Calculated properties

trigonal Ag₂AlInO₄ [P-3m1] / AMSET without the carriers' screening of phonons (r²SCAN's bands fitted to HSE06's, with spin-orbit coupling) / relative contribution of polar optical phonons to electron scattering in the pure crystal at 900 K: 93 % / AMSET n-type PF_best/PF_worst at 900 K and the optimal doping for the best axis: 1.2 / AMSET power factor at 900 K and optimal electron doping along the most favourable axis: 3.8 μW/(cm K²) / electron conductivity σn at 900 K (10¹⁹ electrons/cm³, AMSET): 22 S/cm / electron mobility at n = 10¹⁹ cm⁻³ and 900 K (AMSET): 14 cm²/Vs